lone Bi adatom on stepped Ru(0001) at the B step (triangular microfacet) by PBEsol -> closest Ru contact distance at the base of the step 2.83 Å, Bader atomic charge at the step foot 0.22 e, magnitude of the Hirshfeld spin moment at the step's foot 0.00 Bohr magnetons